h-BN (P63/mmc), Si on B's site next to a vacancy of N, at the measured lattice, charge +1, spin 1/2, about C2 symmetry, nucleus: B with 3 N at 1.43 to 1.44 Å, 2.45 Å from the atom with the most spin, mean of 2 alike by PBEsol on HSE06 geometries → isotropic hyperfine parameter a for ¹¹B 12.0 MHz, A_dip(¹¹B) (A∥ = A_iso + 2A_dip) 1.74 MHz, e²qQ/h for ¹¹B 3.43 MHz, Voronoi atomic spin population ρ 0.012 electrons